Computed values

Ag3Sn (Pmmn), D0a, b < c < a, uniaxial tension along [100], other stresses relaxed; RPBE; true tensile stress at 1% strain: 0.52 GPa; true tensile stress at 2.5% strain: 1.16 GPa; true tensile stress at 5% strain: 1.82 GPa; true tensile stress at 7.5% strain: 2.01 GPa; true tensile stress at 8.1% strain: 2.08 GPa; true tensile stress at 8.8% strain: 2.12 GPa
monoclinic hafnium(IV) oxide, Sn_{Hf}–Ti_{Hf} center, charge +1, spin 1/2, about C1 symmetry, nucleus: O with 1 Ti at 2.06 Å, 1 Hf at 2.23 Å and 1 Sn at 2.27 Å, with the most spin; r²SCAN on HSE06 geometries (remark: in a test radical the isotropic part was over 25% off the all-electron value); ¹⁷O hyperfine coupling (Axx + Ayy + Azz)/3: -84.4 MHz; A_dip(¹⁷O) (A∥ = A_iso + 2A_dip): -106 MHz
amorphous indium gallium zinc oxide with an atomic ratio of In:Ga:Zn = 2:1:3, Zn atom (neighbours O at 1.97, 2.02 and 2.04 Å; H at 1.70 Å; nearest metal Zn at 2.99 Å; 1.7 Å from the defect) at two interstitial H from a split H2 (charge 0; as one H on metal and a hydroxyl; the metals nearest to either H are Zn at 1.7 Å, Zn at 1.8 Å, Zn at 2.2 Å, In at 2.6 Å and In at 2.8 Å); r2SCAN (remark: not checked against measurements; a learned potential made the glass; with the core hole its sign may differ); Zn 1s XPS binding energy shift (initial-state approximation) referenced to the mean of all Zn sites in the defect-free film: 0.34 eV; initial-state contribution to the Zn 1s binding energy shift, referenced to the same atom with no defect present: 0.10 eV
one H sitting in an O vacancy of amorphous In-Al oxide having In:Al = 2:1, site mean; r²SCAN + transition-state theory (remark: a learned potential made the glass; not checked against measurements; in r2SCAN it would probably ionise first at some sites); log10 rate constant (s⁻¹) at 100 °C for M–H → M′–H transfer over the lowest barrier, q = +1: -3.4; log10 rate constant (s⁻¹) at 250 °C for M–H → M′–H transfer over the lowest barrier, q = +1: 1.3; log10 rate constant (s⁻¹) at 400 °C for M–H → M′–H transfer over the lowest barrier, q = +1: 4.0
Ga-Zn-O in the amorphous phase (Ga:Zn at. ratio 1:5), O atom (neighbours Zn at 1.88 Å (which has 3 O), Zn at 1.96 Å (4 O), Zn at 2.00 Å (4 O), Zn at 2.08 Å (4 O)), defect-free, melt-quenched sample 4; r²SCAN ΔSCF (remark: not checked against measurements; a learned potential made the glass); O 1s core-level shift (CLS) from the mean O binding energy in the pristine film: 0.31 eV
InN:Ge (P6₃mc) with [Ge] = 8.9×10²⁰ cm⁻³ (2.78% of In sites), regularly spaced neutral dopants, constrained to the pristine r2SCAN cell, no SO coupling; r2SCAN (remark: the same calculation in HSE06 missed its lab check); absorption-edge upshift ΔE (undoped host + jellium, same electron concentration n): 1.728 eV; optical effective mass for the same electron doping modelled by a uniform neutralising background instead of dopants: 0.427 m_0; unscreened plasma energy ħω_p of the undoped host at the same electron density in jellium: 1.70 eV
Si-C scission of SiF3-CH2Cl by HF2⁻ in water, modelling a low-k film before or after plasma exposure, extra explicit waters: 3, etchant: 1 M, mechanism: associative; r²SCAN-D4/SMD//B3LYP-D4 (remark: this method missed its lab check); activation free energy at 25 °C (largest rise from the reactants or any earlier minimum): 75.4 kJ mol⁻¹; log₁₀(k_TST/s⁻¹) per bond (25 °C, [etchant] = 1 M): -0.4
polar orthorhombic (Pca21) HfO2 with La on 6.25% of the cation sites and V on 6.25% of the cation sites, stress-free, one quasi-random Hf28La2V2O64 cell; HSE06 (remark: not checked against measurements); unit-cell edge length a: 5.319 angstrom; cell parameter b: 5.061 angstrom; c lattice parameter: 5.100 angstrom
isolated Co adatom at the A-type step (square microfacet) of Re(0001); transition-state theory on RPBE with r²SCAN+rVV10's prefactor (remark: the same calculation in r2SCAN+rVV10 missed its lab check on barriers; functionals disagree on its spin; the prefactor is assumed, and may be tenfold off); frequency per pathway of exchange descent at the step edge at 25 °C: 0.20 s⁻¹; frequency per pathway of exchange descent at the step edge at 100 °C: 88 s⁻¹; frequency per pathway of exchange descent at the step edge at 250 °C: 93000 s⁻¹; frequency per pathway of exchange descent at the step edge at 400 °C: 4.4e+06 s⁻¹
OH-terminated α-Al2O3(0001) with a bridging-OH coverage of 15.3 per nm², reaction O-H* + Ir(acac)3 → O-Ir(acac)2* + Hacac (first ligand exchange), 1.37 nm² supercell; r²SCAN+rVV10 (remark: a bond of the adsorbed molecule has already changed; a structure isn't fully relaxed); ZPE(adsorbed state before reaction) − ZPE(separated reactants): -0.03 eV
product complex of the gas-phase ligand exchange Ni(dmap)2 + AlH3 → NiH(dmap) + AlH2(dmap), singlet; dmap: 1-dimethylamino-2-propoxide; ωB97X-D3(BJ) (remark: spin-contaminated); entropy change from the isolated reactants at 298 K and 1 bar: -158.8 J/(mol K); length of the additional Ni-Al bond between the two reactants: 2.47 angstrom; MBO(Ni–Al) for the additional bond between reactants 1 and 2: 0.31; length of the additional Ni-H bond between the two reactants: 1.51 angstrom; MBO(Ni–H) for the additional bond between reactants 1 and 2: 0.60; length of the additional O-Al bond between the two reactants: 1.84 angstrom
vacant O site near the interface of amorphous Al2O3 on bixbyite-phase In2O3(001), interface 2, depth 1.1 Å into a-Al2O3, CN(Al) = 3, CN(In) = 1; HISS (remark: one site in one model; one charge is only metastable; a nearby site is lower; a lower state of another sort isn't counted; not converged with the cell's size; a lower structure may be missing; the same calculation in HSE06 missed its lab check); ε(+2/0) above EV of bixbyite In2O3: 4.56 eV
bare CoSi2(111), ending in a Si-Co-Si trilayer, Sn atom (in Cl2Sn; bonded to 2 Cl, and to Co of the surface) of reacted SnCl4 (split into Cl2Sn (on Co and Si) and 2 × Cl (on Co and Si)), coverage 0.91 per nm²; RPBE ΔSCF on r²SCAN+rVV10 geometries (remark: not checked against measurements; other products may be lower); shift in Sn 3d5/2 core ionisation energy (binding energy plus adsorbate-free surface work function) relative to tin attached to 4 Cl in SnCl4 gas: -3.80 eV
the reaction Hf(MeCp)2(NH)* → Hf(MeCp)2* + NH* on Hf/N-terminated HfN(100); optB88-vdW//rev-vdW-DF2 (remark: the same calculation in rev-vdW-DF2 missed its lab check; an adsorbate's ring lies on the surface, and has nearly left its metal; the barrier may be far too high, as the path may not begin at the reactant's lowest pose); energy barrier for the surface reaction from the adsorbed initial state: 2.20 eV
Hf0.5Zr0.5O2 (polar orthorhombic, No. 29) doped with Al and P on 6.25% and 6.25% of the cation sites respectively, fully relaxed (zero stress), one Hf14Zr14Al2P2O64 SQS realization, single ferroelectric domain, Voigt axes 1 ∥ long lattice vector and 3 ∥ P counted from fluorite; LDA (remark: not checked against measurements); piezoelectric modulus e31: -0.81 C/m²; piezoelectric modulus e32: -1.03 C/m²; piezoelectric modulus e15: -0.04 C/m²; piezoelectric modulus e24: 0.80 C/m²
OH-functionalized 4H-SiC(0001) with one group per top-layer Si atom, band of the symmetric Mo-O stretch of O bonded to Mo (one mode per cell) at the reacting site after the step O-H* + MoO2Cl2 → O-MoO2Cl* + HCl, 1.0 nm² surface cell; PBEsol (remark: not checked against measurements; an idealized termination; the product may have lower forms); IIR per cell (E ⊥ surface): 75 km/mol
added helium atom in amorphous Ti35Al15N50, averaged over structural models; r2SCAN (remark: not checked against measurements; leaves out a cell with no converged saddle; a learned potential made the glass); zero-point correction to the activation energy of permeation (from He gas): 0.09 eV
amorphous In-Ga oxide (In:Ga = 2:1), O atom (bonded to 2 In and 1 Ga; 3.49 Å from the defect) at an O vacancy with one H 2.6 Å away (charge -1; as H on metal; the missing O was bonded to 2 In and 1 Ga; the metals nearest to the vacant site are In at 1.4 Å, In at 1.9 Å, Ga at 2.2 Å, In at 3.4 Å and In at 3.4 Å); LAK on r²SCAN geometries (remark: such values missed their lab check; a learned potential made the glass; metals trap two of the electrons, and in HSE06 such forms are almost never as stable as charge +1); ¹⁷O QCC (C_Q): 5.48 MHz
ligand substitution in water (C8H4O4²⁻ + [Fe(H2O)6]³⁺ ⇌ [Fe(C8H4O4)(H2O)4]⁺ + 2 H2O), ligand, in any protonation state: phthalate; ωB97M-V/SMD//B3LYP-D4 with no outer waters (remark: this method missed its lab check; the method's mean absolute error on like measurements is 9.3 log units); log K for binding at 25 °C: 24.6; standard Gibbs free energy change for the reaction at 25 °C: -140.3 kJ mol⁻¹
bare W(110), Hf atom (bonded to 3 N and C, and to 3 W of the surface) of intact adsorbed HfCp(NMe2)3, coverage 0.88 per nm²; PBEsol ΔSCF on r²SCAN+rVV10 geometries (remark: not checked against measurements; partly dissociated, with a bond stretched by over 18%; less sure for a transition metal in a compound); core-level Hf 4f7/2 binding-energy shift (relative to Hf bonded to 3 N and 5 C in gaseous HfCp(NMe2)3, after adding the adsorbate-free surface's work function): -0.44 eV
substrate-free ZrO2 film 6 cation layers thick, cut parallel to the (-111) plane of the monoclinic P21/c crystal, unpassivated, 44 Å² cell containing 1 Be_Zr and 1 oxygen vacancy, dopants in the first cation layer at the surface; r²SCAN+rVV10 (remark: this method missed its lab check); Be dopant segregation energy referenced to the mid-film position, negative for favorable segregation: -2.121 eV per Be
amorphous InGaZnO4 surface model (OH coverage = 6.9 nm⁻²), band of the O-H stretch of OH bonded to Ga (one mode per cell) at the reacting site before the step O-SnMe3* + H2O → O-SnMe2(OH)* + CH4 (earlier: SnMe4 binds at O-H and loses Me as CH4), 1.2 nm² surface cell; r²SCAN+rVV10 (remark: one small patch, and a learned potential made the glass); mean length of the bonds involved in the stretch: 0.961 angstrom; Cartesian interatomic force constant along the bond: 50.2 eV/Å²
bare Al(111), ordered monolayer of the thiol C7H8S (R-SH → RS* + ½ H2, R = benzyl), 3.63 molecules per nm², 1 per cell; rev-vdW-DF2 (remark: this kind of calculation missed its lab check; such changes were mostly too negative; a thicker slab binds a little more weakly); Φ_coated − Φ_uncoated: -0.70 eV
Co(acac)3 adsorbed on Co/Si-terminated CoSi(100) precovered with 20.5 Co per nm², 1.56 nm² cell, acac: acetylacetonate; r²SCAN+rVV10//rev-vdW-DF2 (remark: the same calculation in rev-vdW-DF2 missed its lab check on clean surfaces; the energy of spin polarization is rev-vdW-DF2's; the slab's lower magnetic state isn't used); adsorption energy (negative values indicate binding): -4.03 eV